DFT results

crystal	space group	theory	result
orthorhombic InNi3Ca3	Cmcm	r²SCAN	states at the Fermi level per eV per atom of its element (Ca 3d) 0.27; states at the Fermi level per eV per atom of its element (Ni 3d) 0.47; states at the Fermi level per eV per atom of its element (In 5s) 0.054; states at the Fermi level per eV per atom of its element (In 5p) 0.58
tetragonal Al8Fe4La	I4/mmm	r²SCAN	field gradient Vzz (La) 10.7 ×10²¹ V/m²; field gradient's asymmetry (La) 0.14; quadrupole coupling size (La) 53.3 MHz; highest NQR line (La) 11.4 MHz; field gradient Vzz (Fe) -3.40 ×10²¹ V/m²; field gradient's asymmetry (Fe) 0.61
orthorhombic Ga3Rh4Mg	Pmmm	r²SCAN	colour CIELAB (L*) 76; colour CIELAB (a*) 0.00; colour CIELAB (b*) 0.00; colour CIELAB (C*) 0.00
NiRh7	Fm-3m	r²SCAN	formation energy 0.02 eV per atom